crystal, symmetry, expt., theory, result
Mg₂HfSnO₆, "R3, no. 146", -, r²SCAN shifted to the HSE06 gap, long-wavelength index of refraction 1.88; electronic dielectric constant 3.53; 589 nm refractive index 1.91; zero-frequency electronic birefringence Δn(0) 0.030; Δn at 589 nm 0.031; Abbe coefficient 47
Ga(SO₄)F, "C2/c, no. 15", -, r²SCAN shifted to the HSE06 gap, long-wavelength index of refraction 1.63; electronic dielectric constant 2.64; 589 nm refractive index 1.64; zero-frequency electronic birefringence Δn(0) 0.017; Δn at 589 nm 0.019; Abbe coefficient 82
hexagonal gadolinium indate, -, -, r²SCAN shifted to the HSE06 gap, long-wavelength index of refraction 1.98; electronic dielectric constant 3.91; 589 nm refractive index 2.02; zero-frequency electronic birefringence Δn(0) 0.006; Δn at 589 nm 0.010; Abbe coefficient 29
PbCu(SO₄)(OH)₂, "P2₁/m, no. 11", "refractive index 1.83 (linarite, at 589 nm, birefringent, single value), size of the birefringence 0.05 (linarite)", r²SCAN+rVV10 shifted to the HSE06 gap, long-wavelength index of refraction 1.76; electronic dielectric constant 3.11; 589 nm refractive index 1.78; zero-frequency electronic birefringence Δn(0) 0.027; Δn at 589 nm 0.030; Abbe coefficient 57
La₂MgZnTe₅, "Cmc2₁, no. 36", -, r²SCAN+rVV10 shifted to the HSE06 gap, long-wavelength index of refraction 3.10; electronic dielectric constant 9.59; 589 nm refractive index 3.57; zero-frequency electronic birefringence Δn(0) 0.043; Δn at 589 nm 0.031; absorption threshold for vertical transitions at α = 1 μm⁻¹ 1.61 eV
CsNaPdBi₂, "Cmcm, no. 63", -, r²SCAN+rVV10 shifted to the HSE06 gap, long-wavelength index of refraction 3.85; electronic dielectric constant 14.8; 589 nm refractive index 2.96; zero-frequency electronic birefringence Δn(0) 0.019; Δn at 589 nm 1.401; absorption threshold for vertical transitions at α = 1 μm⁻¹ 1.10 eV
YSc2NpO8, Cmmm, -, r²SCAN shifted to the HSE06 gap, long-wavelength index of refraction 2.15; electronic dielectric constant 4.61; 589 nm refractive index 2.24; zero-frequency electronic birefringence Δn(0) 0.118; Δn at 589 nm 0.122; absorption threshold for vertical transitions at α = 1 μm⁻¹ 2.74 eV
SiSCl, "P1̄, no. 2", -, r²SCAN+rVV10 shifted to the HSE06 gap, long-wavelength index of refraction 1.93; electronic dielectric constant 3.73; 589 nm refractive index 1.98; zero-frequency electronic birefringence Δn(0) 0.179; Δn at 589 nm 0.196; Abbe coefficient 27
RbHgIF₂, "P2₁/m, no. 11", -, r²SCAN+rVV10 shifted to the HSE06 gap, long-wavelength index of refraction 1.79; electronic dielectric constant 3.21; 589 nm refractive index 1.84; zero-frequency electronic birefringence Δn(0) 0.260; Δn at 589 nm 0.303; Abbe coefficient 20
Cs₄Ag₆S₅, "P31m, no. 157", -, r²SCAN+rVV10 shifted to the HSE06 gap, long-wavelength index of refraction 2.08; electronic dielectric constant 4.34; 589 nm refractive index 2.19; zero-frequency electronic birefringence Δn(0) 0.058; Δn at 589 nm 0.079; Abbe coefficient 13
NdCrO3, Pnma, -, r²SCAN+U shifted to the HSE06 gap, long-wavelength index of refraction 2.14; electronic dielectric constant 4.58; 589 nm refractive index 2.19; zero-frequency electronic birefringence Δn(0) 0.023; Δn at 589 nm 0.025; Abbe coefficient 36
PrPmV2O8, I-4m2, -, r²SCAN shifted to the HSE06 gap, long-wavelength index of refraction 2.00; electronic dielectric constant 4.01; 589 nm refractive index 2.05; zero-frequency electronic birefringence Δn(0) 0.162; Δn at 589 nm 0.176; Abbe coefficient 29
C₁₇H₁₄O₅S, "P1̄, no. 2", -, r²SCAN+rVV10 shifted to the HSE06 gap, long-wavelength index of refraction 1.78; electronic dielectric constant 3.17; 589 nm refractive index 1.84; zero-frequency electronic birefringence Δn(0) 0.385; Δn at 589 nm 0.461; Abbe coefficient 16
RbMgInCl₆, "P312, no. 149", -, r²SCAN+rVV10 shifted to the HSE06 gap, long-wavelength index of refraction 1.66; electronic dielectric constant 2.74; 589 nm refractive index 1.68; zero-frequency electronic birefringence Δn(0) 0.012; Δn at 589 nm 0.014; Abbe coefficient 41
V₃OF₅, "C2/m, no. 12", -, r²SCAN+U shifted to the HSE06 gap, long-wavelength index of refraction 3.23; electronic dielectric constant 10.4; 589 nm refractive index 1.36; zero-frequency electronic birefringence Δn(0) 2.292; Δn at 589 nm 0.577; absorption threshold for vertical transitions at α = 1 μm⁻¹ 0.47 eV
AgTeO₄, "P2₁/c, no. 14", -, r²SCAN shifted to the HSE06 gap, long-wavelength index of refraction 2.60; electronic dielectric constant 6.78; 589 nm refractive index 4.27; zero-frequency electronic birefringence Δn(0) 0.493; Δn at 589 nm 1.962; absorption threshold for vertical transitions at α = 1 μm⁻¹ 1.94 eV
YCuW₂O₈, "P2/c, no. 13", -, r²SCAN shifted to the HSE06 gap, long-wavelength index of refraction 2.39; electronic dielectric constant 5.70; 589 nm refractive index 2.70; zero-frequency electronic birefringence Δn(0) 0.337; Δn at 589 nm 0.548; absorption threshold for vertical transitions at α = 1 μm⁻¹ 2.33 eV
Pu₂Si₂O₇, "C2/m, no. 12", -, r²SCAN shifted to the HSE06 gap, long-wavelength index of refraction 1.79; electronic dielectric constant 3.21; 589 nm refractive index 1.82; zero-frequency electronic birefringence Δn(0) 0.109; Δn at 589 nm 0.134; Abbe coefficient 32
Sm₃OSF₅, "Pm, no. 6", -, r²SCAN shifted to the HSE06 gap, long-wavelength index of refraction 1.88; electronic dielectric constant 3.54; 589 nm refractive index 1.92; zero-frequency electronic birefringence Δn(0) 0.073; Δn at 589 nm 0.084; Abbe coefficient 36
KVO(AsO₄), "Pna2₁, no. 33", -, r²SCAN+U shifted to the HSE06 gap, long-wavelength index of refraction 1.83; electronic dielectric constant 3.36; 589 nm refractive index 1.88; zero-frequency electronic birefringence Δn(0) 0.068; Δn at 589 nm 0.084; Abbe coefficient 20
Ag₂SnTeS₂, "Imm2, no. 44", -, r²SCAN+rVV10 shifted to the HSE06 gap, long-wavelength index of refraction 2.89; electronic dielectric constant 8.37; 589 nm refractive index 3.13; zero-frequency electronic birefringence Δn(0) 0.138; Δn at 589 nm 0.145; absorption threshold for vertical transitions at α = 1 μm⁻¹ 1.00 eV
Na₂PuO₃, "C2/c, no. 15", -, r²SCAN shifted to the HSE06 gap, long-wavelength index of refraction 1.93; electronic dielectric constant 3.72; 589 nm refractive index 2.02; zero-frequency electronic birefringence Δn(0) 0.268; Δn at 589 nm 0.372; Abbe coefficient 10
Cs₂Li₃GaSe₄, "Ibam, no. 72", -, r²SCAN+rVV10 shifted to the HSE06 gap, long-wavelength index of refraction 2.11; electronic dielectric constant 4.46; 589 nm refractive index 2.20; zero-frequency electronic birefringence Δn(0) 0.022; Δn at 589 nm 0.024; Abbe coefficient 17
CaGa2O4, Ama2, "CaGa2O4 (phase not stated): refractive index 1.778 (at 589 nm, greatest principal value)", r²SCAN shifted to the HSE06 gap, long-wavelength index of refraction 1.74; electronic dielectric constant 3.04; 589 nm refractive index 1.77; zero-frequency electronic birefringence Δn(0) 0.043; Δn at 589 nm 0.044; Abbe coefficient 40
C₄H₈N₂NiO₆, "P2₁/c, no. 14", -, r²SCAN+U+rVV10 shifted to the HSE06 gap, long-wavelength index of refraction 1.57; electronic dielectric constant 2.46; 589 nm refractive index 1.58; zero-frequency electronic birefringence Δn(0) 0.102; Δn at 589 nm 0.107; Abbe coefficient 47
Rb₃CaPb₂F₉, "P3̄m1, no. 164", -, r²SCAN shifted to the HSE06 gap + spin-orbit coupling, long-wavelength index of refraction 1.59; electronic dielectric constant 2.53; 589 nm refractive index 1.62; zero-frequency electronic birefringence Δn(0) 0.003; Δn at 589 nm 0.004; Abbe coefficient 29
Ni₂Se₃O₈, "C2/c, no. 15", -, r²SCAN+U shifted to the HSE06 gap, long-wavelength index of refraction 1.93; electronic dielectric constant 3.73; 589 nm refractive index 1.98; zero-frequency electronic birefringence Δn(0) 0.169; Δn at 589 nm 0.191; Abbe coefficient 29
Cs₃BSe₃O₁₂, "P2₁/c, no. 14", -, r²SCAN shifted to the HSE06 gap, long-wavelength index of refraction 1.62; electronic dielectric constant 2.64; 589 nm refractive index 1.64; zero-frequency electronic birefringence Δn(0) 0.015; Δn at 589 nm 0.015; Abbe coefficient 55
Cr7TiO12, P1, -, r²SCAN+U shifted to the HSE06 gap, long-wavelength index of refraction 2.35; electronic dielectric constant 5.52; 589 nm refractive index 2.61; zero-frequency electronic birefringence Δn(0) 0.072; Δn at 589 nm 0.296; absorption threshold for vertical transitions at α = 1 μm⁻¹ 2.08 eV
Ba₂NpSnS₆, "P2₁/c, no. 14", -, r²SCAN+rVV10 shifted to the HSE06 gap, long-wavelength index of refraction 2.55; electronic dielectric constant 6.48; 589 nm refractive index 2.97; zero-frequency electronic birefringence Δn(0) 0.016; Δn at 589 nm 0.089; absorption threshold for vertical transitions at α = 1 μm⁻¹ 2.13 eV
Cu₂SnTe₂, "C2/c, no. 15", -, r²SCAN+rVV10 shifted to the HSE06 gap, long-wavelength index of refraction 4.78; electronic dielectric constant 22.8; 589 nm refractive index 3.63; zero-frequency electronic birefringence Δn(0) 1.980; Δn at 589 nm 2.602; absorption threshold for vertical transitions at α = 1 μm⁻¹ 0.61 eV
Rb₂Zr(IO₃)₆, "R3̄, no. 148", -, r²SCAN shifted to the HSE06 gap, long-wavelength index of refraction 1.95; electronic dielectric constant 3.80; 589 nm refractive index 2.00; zero-frequency electronic birefringence Δn(0) 0.083; Δn at 589 nm 0.087; Abbe coefficient 26